Simulation summary

At the PBEsol level, Mg₂Hf₂Sc (space group I4/mmm, tetragonal) shows an elastic constant C33 of 93.27 GPa, an elastic constant C44 of 59.02 GPa, a Poisson's ratio (Hill average) of 0.260, a longitudinal speed of sound in a polycrystal of 4.175 km/s, a transverse speed of sound in a polycrystal of 2.379 km/s and an elastic Debye temperature of 282.7 K.